Sc4CoRu3C8 (space group I-42m, No. 121); DFT (PBEsol); formation energy: -0.20 eV per atom
TiMoC (space group R3m, No. 160); DFT (r2SCAN); formation energy: -0.48 eV per atom
Mn2Fe5 (space group P-1); hybrid DFT (HSE06) (remark: doubtful: it includes the strain energy of another functional's geometry); formation energy: 0.15 eV per atom
Ba2AuP (space group R3m, No. 160); BEEF-vdW (remark: doubtful: it includes the strain energy of another functional's geometry); formation energy: -1.00 eV per atom
Hf2Te3Se5 (space group Pm); DFT (LDA) (remark: doubtful: it includes the strain energy of another functional's geometry); formation energy: -0.67 eV per atom
Ca3Ni2Ga3 (space group C2/m); DFT (LDA) (remark: doubtful: it includes the strain energy of another functional's geometry); formation energy: -0.45 eV per atom
TaTiMoPt (space group I4/mmm); OFR2 (remark: doubtful: it includes the strain energy of another functional's geometry); formation energy: -0.52 eV per atom
ZrHf2Se6 (space group P-31m, No. 162); r2SCAN+D3(BJ); formation energy: -1.57 eV per atom
cubic BAs; DFT (r2SCAN); formation energy: -0.11 eV per atom
ordered Hf0.5Zr0.5TaSi (space group I4mm, No. 107); PET-OMat-S (machine-learned potential); formation energy: -0.68 eV per atom
Ba2Na2SeSF2 (space group Imma, No. 74); PET-MAD-S 1.6 (machine-learned potential); formation energy: -2.67 eV per atom
Pt2Te2Se3S5 (space group P1); optB88-vdW (remark: doubtful: it includes the strain energy of another functional's geometry); formation energy: -0.16 eV per atom
ScHf2Zr3N6 (space group C2/m, No. 12); hybrid DFT (HSE06) (remark: doubtful: it includes the strain energy of another functional's geometry); formation energy: -1.89 eV per atom
B3N2P (space group I-4m2); PET-OMAD-S (machine-learned potential); formation energy: -0.63 eV per atom
Mg3Ga (space group Pm-3m, No. 221); DFT (r2SCAN); formation energy: -0.08 eV per atom
Mg3La4Co2 (space group P2/m, No. 10); DFT (r2SCAN); formation energy: -0.05 eV per atom
CaMgGa2 (space group Fm-3m); SG4 (remark: doubtful: it includes the strain energy of another functional's geometry); formation energy: -0.33 eV per atom
HgZnSSe (space group Pm); r2SCAN+SOC (remark: doubtful: it includes the strain energy of another functional's geometry); formation energy: -0.56 eV per atom
Sc2LiAlGa (space group Pmc21, No. 26); WC (remark: doubtful: it includes the strain energy of another functional's geometry); formation energy: -0.35 eV per atom
Co5Cu7 (space group Cmmm, No. 65); DFT (PBEsol); formation energy: 0.13 eV per atom
ordered Ta1.5Nb0.5CN (space group P-6m2, No. 187); N12 (remark: doubtful: it includes the strain energy of another functional's geometry); formation energy: -0.67 eV per atom
ordered CuSn0.75Si0.25P2 (space group C2, No. 5); hybrid DFT (HSE06) (remark: doubtful: it includes the strain energy of another functional's geometry); formation energy: 0.01 eV per atom
ordered Ba0.5Sr0.5In2P2 (space group P2/m, No. 10); r2SCAN+D3(BJ) (remark: doubtful: it includes the strain energy of another functional's geometry); formation energy: -0.77 eV per atom
Ba2IrNiZn6 (space group R-3m, No. 166); DFT (LDA) (remark: doubtful: it includes the strain energy of another functional's geometry); formation energy: -0.17 eV per atom